DFT results

formula & space group & case & theory & remark & result \\
\hline
GaMg$_{2}$(10$\bar{1}$0) surface & P$\bar{6}$2m, no. 189 & 14.0 Å film & vdW-DF2 & - & computed band gap 0.00 eV \\
diplatinum silicide & P31m, no. 157 & Au on the Pt site (Au$_\text{Pt}$) (11-fold site), 1 in 18 & mBEEF & - & density of states within about 0.4 eV of the Fermi level 0.133 states/eV per atom \\
Mo2Fe & Fmmm & - & PBEsol+DMFT & doubtful: the cells may differ in a second way, such as a distortion that only some of them made, so their differences needn't come from the stated change & largest lasting moment of a d shell in the paramagnet 0.488 μB; largest instantaneous moment of a d shell 1.837 μB; mass enhancement of the quasiparticles 1.445 \\
In$_{2}$PAs(100) surface & Pca2$_{1}$, no. 29 & 10.9 Å film & AM05 & doubtful: it includes the strain energy of another functional's geometry & surface energy 0.47 J/m² \\
GaIn$_{4}$As$_{2}$Sb$_{3}$ & I$\bar{4}$m2, no. 119 & - & DFT-PBEsol & - & elastic constant C44 29.15 GPa; Poisson's ratio (Hill average) 0.299; Vickers hardness (empirical estimate) 3.392 GPa; longitudinal speed of sound in a polycrystal 3.725 km/s; transverse speed of sound in a polycrystal 1.995 km/s; elastic Debye temperature 211.8 K \\
WTa(311) surface & Fd$\bar{3}$m, no. 227 & 3.9 Å film & DFT-HSE06 & - & density of states within about 0.2 eV of the Fermi level 0.897 states/eV per atom \\
Zn$_{2}$CdMgO$_{4}$ & I$\bar{4}$, no. 82 & P on the O site (P$_\text{O}$), 1 in 16 & DFT-r2SCAN & - & substitution energy 5.13 eV \\
InPt$_{4}$Eu & F$\bar{4}$3m, no. 216 & Sr on the Eu site (Sr$_\text{Eu}$), 1 in 4 & DFT-r2SCAN & - & substitution energy 0.64 eV \\